Calculated properties

formula, theory, remark, energy difference between substitutional Mg and the most stable state of Mg there [eV], ΔE(Mg_Cu–V_Cu) vs. the lowest-energy Mg configuration there [eV], energy of the Mg interstitial/interstitialcy relative to the lowest-energy Mg configuration there [eV]
Mg diffusion along the Σ17 (410)[001] symmetric tilt grain boundary in fcc Cu, r²SCAN, this method missed its lab check, 0.00, 0.45, 0.35